Crystal  Space group  Case  Functional  Remark  Result  measured
Cd4Hg4S5Te3  Pm, monoclinic  Te-site Sb (site 1 of 3), 1 in every 6 substituted  HSE03  doubtful  net spin magnetic moment per cell 0.500 Bohr magnetons; largest single-site spin moment (m_max) 0.154 Bohr magnetons  -
Ba2Se3  Cmc21  (010) surface, 8.8 Å film  r2SCAN meta-GGA  -  ionization energy 5.4 eV  -
KTaO3  Pm-3m, cubic  -  vdW-DF-cx  -  longitudinal acoustic velocity (polycrystalline average) 7.323 km/s; speed of sound (shear waves, polycrystal) 4.309 km/s; Debye temperature (elastic) 608.0 K  Debye temperature = 311 K (single crystal)
Hf2Cu2Ga  P4/mbm  neutral Cu interstitial, 30-atom cell  r2SCAN meta-GGA  -  electronic DOS in a window of about ±0.4 eV centered on the Fermi energy 0.532 states/eV per atom  -
Sc3AsTe3  P2_1/m, monoclinic  -  optB86b-vdW  -  electronic DOS in a window of about ±0.4 eV centered on the Fermi energy 0.223 states/eV per atom  -
HfZrAg2  -  (110) film, about 7 Å thick, with Ti for the outermost Zr  HSE06 hybrid DFT  -  net magnetization 0.3 Bohr magnetons per atom  -
Ba2Pd6AlSb  R-3m  (11-20) surface, 10.3 Å film  r2SCAN meta-GGA  doubtful: the cell's symmetry or starting geometry may have kept it from a lower structure  z_max − z_min of the slab's atomic positions 9.219 Å  -
LaPd2SbP  P4/nmm  -  GGA-PBEsol  -  average volume per atom 20 Å3/atom  -
SrAl2TiO6  C2/c, monoclinic  -  MACE-MPA-0 (machine-learned potential)  -  average volume per atom 14 Å3/atom  -
CoAl5(10-10) surface  P-3m1, trigonal  film thickness 9.7 Å  r2SCAN meta-GGA  -  electronic DOS in a window of about ±0.2 eV centered on the Fermi energy 0.484 states/eV per atom; DOS spin polarization near EF -23.62 %; largest single-site spin moment (m_max) 1.557 Bohr magnetons  -
CoRuP2(0 0 1) surface  P2_1/m, monoclinic  film thickness 5.8 Å  HSE06 hybrid DFT  -  theoretical band-gap energy 0.0 eV  -
Ta2NbW9  Immm, orthorhombic  -  r²SCAN+SOC  -  electronic DOS in a window of about ±0.4 eV centered on the Fermi energy 0.377 states/eV per atom  -
YAgSn(10-10) surface  P6_3mc, hexagonal  film thickness 12.1 Å  r2SCAN meta-GGA  -  electronic DOS in a window of about ±0.2 eV centered on the Fermi energy 0.416 states/eV per atom  -
ordered Mg1.5Zn4.5Al(0 0 1) surface  Immm, orthorhombic  film thickness 11.7 Å  MACE-MPA-0 (machine-learned potential)  -  surface energy γ 0.7 J m⁻²  -
CmCdO2  P4/mmm, tetragonal  -  r2SCAN meta-GGA  doubtful  electronic DOS in a window of about ±0.4 eV centered on the Fermi energy 0.340 states/eV per atom; DOS spin polarization near EF -19.77 %  -
CaCu6Si2  P4/mmm, tetragonal  -  r²SCAN+SOC  -  electronic DOS in a window of about ±0.4 eV centered on the Fermi energy 0.276 states/eV per atom  -